According to ωB97M-V/SMD//B3LYP-D4 with 12 explicit outer waters plus a DLPNO-CCSD(T) correction found without them, the aqueous equilibrium [Ge(C2H4NO2)(OH)4]⁻ + C2H5NO2 ⇌ [Ge(C2H4NO2)2(OH)3]⁻ + H2O (ligand, in any protonation state: glycinate) (remark: not checked against measurements, and ωB97M-V/SMD's mean absolute error on binding constants is 2.5 log units) has a base-10 logarithm of the equilibrium constant at 25 °C of -2.9.